Calculated properties

| Compound | Symmetry | System | Theory | Result |
|---|---|---|---|---|
| Zn3Al4Ga | R-3m, #166 | - | LDA | density of states within about 0.2 eV of the Fermi level 0.346 states/eV per atom |
| MoNiAg2Al6 | Amm2, #38 | 3 GPa | LDA | density of states within about 0.2 eV of the Fermi level 0.333 states/eV per atom |
| PbCuO2 | Cmmm, #65 | lattice parameters set to CaCuO2 values | PBEsol | density of states within about 0.2 eV of the Fermi level 0.303 states/eV per atom; shear modulus (Hill average) 44.43 GPa; Young's modulus (Hill average) 125.1 GPa; Poisson's ratio (Hill average) 0.408; longitudinal speed of sound in a polycrystal 5.128 km/s; transverse speed of sound in a polycrystal 2.019 km/s |
| Sr2HfTiSe6 | P4mm | at 1 GPa | LDA | density of states within about 0.2 eV of the Fermi level 0.191 states/eV per atom |
| Hf3IrPdIn3 | P-6, #174 | - | optB88-vdW | density of states within about 0.2 eV of the Fermi level 0.413 states/eV per atom |
| CsKBi3 | Fmmm, #69 | - | PBEsol | density of states within about 0.2 eV of the Fermi level 0.295 states/eV per atom |
| RuSe4 | C2/m | - | optB86b-vdW | density of states within about 0.2 eV of the Fermi level 0.326 states/eV per atom |
| PuCoC2 | Amm2, #38 | under biaxial strain of +1.5% in the (001) plane | vdW-DF2 | density of states within about 0.2 eV of the Fermi level 1.456 states/eV per atom; mean Fermi velocity 0.879 10⁵ m/s; spin polarisation near the Fermi level 90.68 %; largest spin moment on one atom 5.071 μB |
| Tl5AgO2Te | P4/mmm | - | WC | density of states within about 0.2 eV of the Fermi level 0.245 states/eV per atom |
| CuO | Cmce, #64 | - | LDA | density of states within about 0.2 eV of the Fermi level 0.731 states/eV per atom |
| TaNbRe4Mo2 | P-4m2, #115 | - | SCAN | density of states within about 0.2 eV of the Fermi level 0.790 states/eV per atom |
| Mg2RuPdZn | Imm2, #44 | - | SOGGA11 | density of states within about 0.2 eV of the Fermi level 0.435 states/eV per atom |